First-principles data

When the reaction O-H* + SiH2(NEt2)2 → O-SiH2(NEt2)* + HNEt2 (SiH2(NEt2)2 = bis(diethylamino)silane) on methylated a-SiO2 (SiOCH model) with 2.8 Si-CH3 and 1.4 OH per nm² (1.45 nm² cell, gas at 10 Pa) is calculated with transition-state theory on rev-vdW-DF2//r2SCAN+rVV10 (remark: this method missed its lab check on sticking probabilities; a higher saddle may lie on the way; one patch of a glass that a learned potential made; the slab may have a lower form), the common logarithm of the net per-site reaction rate in s⁻¹ at 150 °C, competition from other reactions ignored is 1.7, the common logarithm of the net per-site reaction rate in s⁻¹ at 250 °C, competition from other reactions ignored is 0.7, the common logarithm of the net per-site reaction rate in s⁻¹ at 350 °C, competition from other reactions ignored is 0.0 and the common logarithm of the net per-site reaction rate in s⁻¹ at 450 °C, competition from other reactions ignored is -0.4.
When the reaction N-H* + Ti(NMe2)4 → N-Ti(NMe2)3* + HNMe2 (Ti(NMe2)4 = tetrakis(dimethylamido)titanium) at a full inhibitor layer of acetylacetone (enol) (bound by Hacac + NH2* → C5H7O2* + NH3; 3.4 per nm²), less one molecule per cell, on amorphous Si3N4 with 4.3 NH2 and 4.3 NH per nm² (1.16 nm² cell, gas at 10 Pa) is calculated with transition-state theory on r2SCAN+rVV10 (remark: not checked against measurements; a higher saddle may lie on the way; from a constrained structure, not a true saddle; its edge-sharing tetrahedra may be unusually reactive; one patch of a glass that a learned potential made; the slab has a lower form; with estimated vibrations), the common logarithm of the net per-site reaction rate in s⁻¹ at 150 °C, competition from other reactions ignored is -27.2, the common logarithm of the net per-site reaction rate in s⁻¹ at 250 °C, competition from other reactions ignored is -22.8 and the common logarithm of the net per-site reaction rate in s⁻¹ at 350 °C, competition from other reactions ignored is -19.8.